{"formula": "In2Al5P2As5", "sg": "Cm", "case": "neutral P-on-In antisite (next to 4 As), 42-atom cell", "xc": "LDA", "computed largest energy gap near the Fermi level [eV]": 0.513, "computed energy gap between occupied and unoccupied states [eV]": 0.376}
{"formula": "Ruddlesden-Popper Sr2TiO4", "case": "Ag_{Ti} center, 1/5 substitution", "xc": "r2SCAN+rVV10", "M_tot per cell [μ_B]": 1, "highest spin moment of any atom [μ_B]": 0.386}
{"formula": "GeSi11", "sg": "Fmm2", "case": "neutral V_{Si} center (site 5 of 8), supercell size: 36 atoms", "xc": "PBEsol", "remark": "doubtful: the moment doesn't fit the electron count, so bands are partly filled on this k-mesh", "M_tot per cell [μ_B]": 0.812, "highest spin moment of any atom [μ_B]": 0.116}
{"formula": "scandium telluride (Sc8Te)", "sg": "P-62m", "case": "(10-10) slab, film thickness 7.2 Å", "xc": "LDA", "mean density of states in a window of roughly ±0.2 eV centred on EF [states/eV per atom]": 1.688}
{"formula": "NpOSe", "sg": "P4/nmm", "case": "As_{Se} center, 1/8 substitution", "xc": "PBEsol", "a-axis lattice constant [Å]": 3.807, "lattice constant c [Å]": 6.884, "average bond length at the dopant site (13 nearest neighbors) [Å]": 3.123, "lattice volume change on a per-atom basis [%]": -0.467}
{"formula": "ScIn3C2S2", "sg": "R-3m", "xc": "PBEsol", "mean atomic volume [Å^3/atom]": 16.2}
{"formula": "Mn4GeS8", "sg": "R-3m", "case": "neutral V_{Mn} center (site 1 of 2), supercell size: 26 atoms", "xc": "HSE06", "mean density of states in a window of roughly ±0.4 eV centred on EF [states/eV per atom]": 0.172, "spin polarization near the Fermi level [%]": 61.17, "M_tot per cell [μ_B]": 21.39, "highest spin moment of any atom [μ_B]": 4.305}
{"formula": "barium thallium antimonide (BaTlSb)", "sg": "P63mc", "xc": "PET-OMat-S (machine-learned potential)", "remark": "without LO-TO splitting", "highest phonon wavenumber at q = 0 (without LO–TO splitting) [cm^-1]": 121}